Q: What does PBEsol give for Ba₂AuAs (R3m)?
A: The lowest optical phonon at the zone centre (negative if imaginary) is 51.66 cm⁻¹, the mean lattice thermal conductivity at 300 K is 0.821 W/(m K), the lattice thermal conductivity across the c axis at 300 K is 0.860 W/(m K), the lattice thermal conductivity along the c axis at 300 K is 0.742 W/(m K) and the mean lattice thermal conductivity at 300 K with a single isotope of each element is 0.821 W/(m K).

Task: estimate the HISS result for CsMg₄PAs₂ (P4/mmm) (at a pressure of 1.5 GPa).
Answer: lowest optical phonon at the zone centre (negative if imaginary) 49.32 cm⁻¹

Task: estimate the HSE06 result for HfZr₄Au (P4/mmm).
Answer: lowest optical phonon at the zone centre (negative if imaginary) 58.04 cm⁻¹

Task: estimate the PBEsol result for BaAuO₂ (P6₃/mmc) (strained +3.38% in shear between [0001] and [112̄0]).
Answer: lowest optical phonon at the zone centre (negative if imaginary) 27.33 cm⁻¹

Q: What does PBEsol give for D022 vanadium trialuminide (I4/mmm) (+0.5% (110) biaxial strain)?
A: The lowest optical phonon at the zone centre (negative if imaginary) is 217.3 cm⁻¹.

Q: What does Stillinger-Weber (force field) give for Cd₆S₂Se₃Te (P3m1)?
A: The lowest optical phonon at the zone centre (negative if imaginary) is 34.04 cm⁻¹.

Task: estimate the PBEsol result for ordered Cs₀.₅Rb₀.₅PF₄ (C2) (using the CsRbAs₂F₈ cell parameters).
Answer: lowest optical phonon at the zone centre (negative if imaginary) 32.97 cm⁻¹, mean electronic relative permittivity 2.094 and long-wavelength refractive index (mean over directions) 1.447

Task: estimate the PBEsol result for Li₂CdSiSe₄ (I4̄).
Answer: lowest optical phonon at the zone centre (negative if imaginary) 52.28 cm⁻¹

Task: estimate the HSE06 result for Ru₃Ni₂ (Cmmm).
Answer: lowest optical phonon at the zone centre (negative if imaginary) 72.93 cm⁻¹

Q: What does r2SCAN+D3(BJ) give for ordered Zr₀.₅Ti₀.₅S₂ (P2/m)?
A: The lowest optical phonon at the zone centre (negative if imaginary) is 72.47 cm⁻¹.

Task: estimate the rVV10 result for SnGeSSe3 (P3m1) (remark: doubtful: differences from other cells or methods may come from unequal k-meshes, smearings or other settings).
Answer: lowest optical phonon at the zone centre (negative if imaginary) 25.52 cm⁻¹

Q: What does rVV10 give for Zr₂TiS₂Se₄ (P3m1)?
A: The lowest optical phonon at the zone centre (negative if imaginary) is 22.73 cm⁻¹.